Simulation summary

hydrogen diffusion from below toward the Ru(10-10) surface, the most weakly bound atom of an adsorbed layer of 10.1 H atoms/nm² (7 per cell), with the others left on the surface, from its most stable site 2.15 to 4.3 Å deep to that up to 2.15 Å deep | BEEF-vdW on rescaled rev-vdW-DF2 geometries (remark: not checked against measurements; the saddle leads to a state with another adatom moved) | zero-point-exclusive overall barrier height: 0.72 eV
inward transport of nitrogen atoms at the (100)-oriented rhodium surface, the most weakly bound atom of an adsorbed layer of 5.2 N atoms/nm² (3 per cell), with the others left on the surface, from its most stable site up to 2.15 Å deep to that 2.15 to 4.3 Å deep | RPBE on rescaled rev-vdW-DF2 geometries (remark: not checked against measurements) | zero-point-exclusive overall barrier height: 1.81 eV
hydroxylated monoclinic HfO2(-111) with 2.3 terminal and 2.3 bridging OH/nm², reaction O-H* + Mn(EtCp)2 → O-Mn(EtCp)* + EtCpH (first ligand exchange), 1.31 nm² cell | rev-vdW-DF2//r2SCAN+rVV10 (remark: r2SCAN+rVV10 missed its lab check on barriers; a lower path may exist) | overall kinetic barrier for reaction and desorption (largest cumulative climb between any state and a later one): 0.50 eV
inward diffusion of N at the ferromagnetic Co(0001) surface, the most weakly bound atom of an adsorbed layer of 10.5 N atoms/nm² (5 per cell), with the others left on the surface, from its most stable site on the surface to that up to 2.15 Å deep | BEEF-vdW on rescaled rev-vdW-DF2 geometries (remark: not checked against measurements; a lower route may have been missed) | zero-point-exclusive overall barrier height: 0.84 eV
(110)-oriented silicon in which every top surface atom carries one H atom, etch step (*Si)(*SiH)2Si• + Cl2(g) → (*Si)(*SiH)2SiCl + Cl(g) (the dangling bond taking Cl from Cl2), 1.25 nm² cell | rev-vdW-DF2//r2SCAN+rVV10 (remark: r2SCAN+rVV10 missed its lab check on barriers; no saddle was found; other bonds change too; semilocal DFT tends to lower or remove radicals' barriers; the barrier from the intact adsorbed state is unknown) | overall barrier height (greatest energy of any state above any preceding one, desorption steps included): 1.75 eV
outward diffusion of N at the Si/Ti-terminated C54-TiSi2(131) surface, axes a < b < c, 1.4 N atoms/nm², from its most stable site up to 2.15 Å deep to that on the surface | RPBE on rescaled rev-vdW-DF2 geometries (remark: not checked against measurements) | zero-point-exclusive overall barrier height: 0.00 eV
non-crystalline AlOF, ligand transfer F* + AlH(CH3)2 → H* + AlF(CH3)2, which hands H to a top Al atom (originally bonded to 4 F and 2 O), 1.39 nm² cell | r2SCAN+rVV10 (remark: this method missed its lab check on barriers; a higher saddle may lie on the way; a lower path may exist; a more strongly bound state lies off this path; one site of one small amorphous model; the barrier may be largely the molecule's release from another site; the ligand ends on another atom; the saddle may be that of another motion; the starting site has a lower form) | overall barrier height with desorption, max(Ej − Ei) for state j after state i: 2.18 eV
RuAl(110) with 4.0 F per nm² on the terrace, etch step *RuF + *F → RuF2(g) (the Ru is an adatom, and takes F from the terrace), 1.00 nm² cell | rev-vdW-DF2//r2SCAN+rVV10 (remark: not checked against measurements; its electronic state is in doubt; r2SCAN+rVV10's magnetism here may be an artefact; the open-shell product is less sure) | overall barrier height with desorption, max(Ej − Ei) for state j after state i: 4.95 eV
(010) surface of fluorinated β-Ga2O3, 11.6 F atoms/nm², ligand transfer F* + SiF3Cl → Cl* + SiF4, which hands Cl to a top Ga atom (originally bonded to 3 F and 2 O), 1.37 nm² cell | HSE06-D3(BJ)//r2SCAN+rVV10 (remark: r2SCAN+rVV10 missed its lab check on barriers; a more strongly bound state lies off this path; includes a rearrangement after desorption; the barrier may be largely the molecule's release from another site; the surface is metastable, as it has a lower form) | overall barrier height with desorption, max(Ej − Ei) for state j after state i: 0.48 eV
inward migration of N at the NbSi2(10-12) surface with Si termination, the most weakly bound atom of an adsorbed layer of 4.9 N atoms/nm² (5 per cell), with the others left on the surface, from its most stable site on the surface to that up to 2.15 Å deep | BEEF-vdW on rescaled rev-vdW-DF2 geometries (remark: not checked against measurements) | zero-point-exclusive overall barrier height: 1.09 eV
α-cristobalite SiO2(101) with a single-silanol density of 4.9 nm⁻², reaction O-AlMe2* + H2 → O-AlHMe* + CH4 (co-reactant's ligand exchange; following O-H* + AlMe3 → O-AlMe2* + CH4; the grafted Al is bonded to one O and one OH of the surface), 1.63 nm² cell | r2SCAN+rVV10 (remark: this method missed its lab check on barriers; includes a rearrangement after desorption) | overall kinetic barrier (largest E_later − E_earlier over all pairs of states, counting desorption): 1.65 eV
β-ZrF4(100) with one extra ZrF4 unit, ligand transfer F* + SiCl4 → Cl* + SiFCl3, which hands Cl to the added Zr atom (originally bonded to 6 F; already with 2 Cl in place of as many F), 1.54 nm² cell | ωB97M-V//r2SCAN+rVV10 (remark: r2SCAN+rVV10 missed its lab check on barriers; the product has a lower form) | overall barrier height with desorption, max(Ej − Ei) for state j after state i: 1.12 eV
(01-12) surface of α-AlF3 at its pentacoordinate site, ligand transfer F* + Al(C2H5)3 → C2H5* + AlF(C2H5)2, which hands C2H5 to a top Al atom (originally bonded to 5 F), 1.92 nm² cell | ωB97M-V//r2SCAN+rVV10 (remark: r2SCAN+rVV10 missed its lab check on barriers; a higher saddle may lie on the way; a lower path may exist; a more strongly bound state lies off this path; the product has a lower form) | overall barrier height with desorption, max(Ej − Ei) for state j after state i: 3.20 eV
monoclinic-phase ZrO2(-111) after hydroxylation, with 2.3 nm⁻² terminal OH, 2.3 nm⁻² bridging OH and 2.3 nm⁻² H2O, etch step *Zr + *OH + HCl(g) + H2O(g) → *Zr-Cl + H2O(g) + H2O(g) (HCl turning OH into H2O, with H2O as the proton's relay), 1.33 nm² cell | RPBE//r2SCAN+rVV10 (remark: not checked against measurements; no saddle was found; the barrier from the intact adsorbed state is unknown) | overall barrier height (greatest energy of any state above any preceding one, desorption steps included): 0.54 eV
outward diffusion of N at the Al-terminated NiAl(100) surface, 1.5 N atoms/nm², from its most stable site up to 2.15 Å deep to that on the surface | r2SCAN+rVV10 on rescaled rev-vdW-DF2 geometries (remark: not checked against measurements) | zero-point-exclusive overall barrier height: 0.21 eV
inward transport of fluorine atoms at the (111)-oriented iridium surface, the most weakly bound atom of an adsorbed layer of 10.3 F atoms/nm² (6 per cell), with the others left on the surface, from its most stable site on the surface to that 2.15 to 4.3 Å deep | RPBE on rescaled rev-vdW-DF2 geometries (remark: not checked against measurements; the saddle leads to a state with a displaced host atom) | zero-point-exclusive overall barrier height: 6.12 eV
fluorinated hexagonal wurtzite (P6_3mc) ZnO(10-10) with 11.9 F/nm², ligand transfer F* + Ga(NMe2)3 → NMe2* + GaF(NMe2)2, which hands NMe2 to a top Zn atom (originally bonded to 4 F and 1 O), 1.34 nm² cell | HSE06-D3(BJ)//r2SCAN+rVV10 (remark: r2SCAN+rVV10 missed its lab check on barriers; a higher saddle may lie on the way; a more strongly bound state lies off this path; the path was followed in a higher electronic state; the surface is metastable, as it has a lower form) | overall barrier height with desorption, max(Ej − Ei) for state j after state i: 1.75 eV
GaF3(01-12), fivefold site, ligand transfer F* + AlCl(CH3)2 → CH3* + AlFCl(CH3), which hands CH3 to a top Ga atom (originally bonded to 5 F), 2.01 nm² cell | ωB97M-V//r2SCAN+rVV10 (remark: r2SCAN+rVV10 missed its lab check on barriers; a more strongly bound state lies off this path) | overall barrier height with desorption, max(Ej − Ei) for state j after state i: 2.31 eV
inward transport of fluorine atoms at the (111)-oriented copper surface, the most weakly bound atom of an adsorbed layer of 5.9 F atoms/nm² (3 per cell), with the others left on the surface, from its most stable site on the surface to that up to 2.15 Å deep | BEEF-vdW on rescaled rev-vdW-DF2 geometries (remark: not checked against measurements; a lower route may have been missed; the saddle leads to a state with another adatom moved) | zero-point-exclusive overall barrier height: 2.07 eV
amorphous Ta2O5 with a surface OH concentration of 4.7 per nm², reaction O-Ta(NMe2)4* + H2O → O-Ta(NMe2)3(OH)* + HNMe2 (co-reactant's ligand exchange; following O-H* + Ta(NMe2)5 → O-Ta(NMe2)4* + HNMe2; the grafted Ta is bonded to one O and one OH of the surface), 1.27 nm² cell | HSE06-D3(BJ)//r2SCAN+rVV10 (remark: r2SCAN+rVV10 missed its lab check on barriers; a barrierless path may exist; one patch of a glass that a learned potential made; the path ends above the lowest product, and the step's own rise may be far lower) | overall kinetic barrier for reaction and desorption (largest cumulative climb between any state and a later one): 0.85 eV
inward migration of hydrogen at the Si/Ti-terminated (0001) surface of Ti5Si3, 2.1 H atoms/nm², from its most stable site on the surface to that up to 2.15 Å deep | RPBE on rescaled rev-vdW-DF2 geometries (remark: not checked against measurements) | zero-point-exclusive overall barrier height: 0.84 eV
diffusion of subsurface F toward the Si/Ti-terminated TiSi(210) surface, axes b < c < a, the most weakly bound atom of an adsorbed layer of 5.1 F atoms/nm² (5 per cell), with the others left on the surface, from its most stable site up to 2.15 Å deep to that on the surface | RPBE on rescaled rev-vdW-DF2 geometries (remark: not checked against measurements) | zero-point-exclusive overall barrier height: 0.34 eV
(01-12) facet of InF3, ligand transfer F* + HBr → Br* + HF, which hands Br to a top In atom (originally bonded to 6 F), 1.17 nm² cell | RPBE//r2SCAN+rVV10 (remark: r2SCAN+rVV10 missed its lab check on barriers; a more strongly bound state lies off this path) | overall barrier height with desorption, max(Ej − Ei) for state j after state i: 0.30 eV
(0001) facet of LaF3, ligand transfer F* + BF2Cl → Cl* + BF3, which hands Cl to a top La atom (originally bonded to 9 F), 1.33 nm² cell | RPBE//r2SCAN+rVV10 (remark: r2SCAN+rVV10 missed its lab check on barriers; a higher saddle may lie on the way; a lower path may exist; a more strongly bound state lies off this path) | overall barrier height with desorption, max(Ej − Ei) for state j after state i: 0.14 eV
Ge(100)-(2×1), with one H on each dimer atom, etch step (*Ge)GeBr3 + Br(g) → *Ge• + GeBr4(g) (Br• breaking the last Ge-Ge back bond; once the site has reacted with 2 HBr), 1.28 nm² cell | HSE06-D3(BJ)//r2SCAN+rVV10 (remark: this method missed its lab check on barriers; a barrierless path may exist; a structure isn't fully relaxed; its electronic state is in doubt; semilocal DFT tends to lower or remove radicals' barriers) | overall barrier height with desorption, max(Ej − Ei) for state j after state i: 0.71 eV
outward diffusion of N at the Mo(111) surface, the most weakly bound atom of an adsorbed layer of 5.8 N atoms/nm² (3 per cell), with the others left on the surface, from its most stable site up to 2.15 Å deep to that on the surface | r2SCAN+rVV10 on rescaled rev-vdW-DF2 geometries (remark: not checked against measurements) | zero-point-exclusive overall barrier height: 1.51 eV
Ge(110) surface covered with adsorbed hydrogen, reaction Cl(g) + H* → HCl(g) (abstraction by a radical) at a surface Ge atom, 1.36 nm² cell | HSE06-D3(BJ)//r2SCAN+rVV10 with a ωB97M-V cluster correction (remark: r2SCAN+rVV10 missed its lab check on barriers; no saddle was found) | overall kinetic barrier for reaction and desorption (largest cumulative climb between any state and a later one): 0.17 eV
inward diffusion of H at the Si-terminated ZrSi2(021) surface, axes c < a < b, 1.6 H atoms/nm², from its most stable site on the surface to that up to 2.58 Å deep | RPBE on rescaled rev-vdW-DF2 geometries (remark: not checked against measurements) | zero-point-exclusive overall barrier height: 0.90 eV
inward diffusion of H at the ferromagnetic Ni(100) surface, 1.8 H atoms/nm², from its most stable site on the surface to that up to 2.15 Å deep | rev-vdW-DF2 (remark: this method missed its lab check) | zero-point-exclusive overall barrier height: 1.02 eV | ZPE correction to the activation energy: 0.07 eV | prefactor of the rate constant at 300 °C: 5.6e+12 s⁻¹
outward diffusion of O at the Mo/Si-terminated tetragonal MoSi2(110) surface, the most weakly bound atom of an adsorbed layer of 5.6 O atoms/nm² (3 per cell), with the others left on the surface, from its most stable site 2.15 to 4.3 Å deep to that up to 2.15 Å deep | r2SCAN+rVV10 on rescaled rev-vdW-DF2 geometries (remark: not checked against measurements) | zero-point-exclusive overall barrier height: 0.82 eV
F in-diffusion at the Ru/Si-terminated CsCl-type RuSi(110) surface, 1.4 F atoms/nm², from its most stable site on the surface to that up to 2.15 Å deep | r2SCAN+rVV10 on rescaled rev-vdW-DF2 geometries (remark: not checked against measurements; the shallow and deep sites lie at nearly one depth; the saddle leads to a state with a displaced host atom) | zero-point-exclusive overall barrier height: 5.51 eV
outward F diffusion at Al-terminated θ-CuAl2(001), the most weakly bound atom of an adsorbed layer of 5.5 F atoms/nm² (4 per cell), with the others left on the surface, from its most stable site up to 2.15 Å deep to that on the surface | r2SCAN+rVV10 on rescaled rev-vdW-DF2 geometries (remark: not checked against measurements; the saddle leads to a state with another adatom moved) | zero-point-exclusive overall barrier height: 0.72 eV